Simulation summary

r2SCAN run on zincblende gallium(III) phosphide (space group F-43m) finished: average electron effective mass = 0.32 m_e [experimental value: electron mass = 0.35 m_e (zincblende, X minimum)]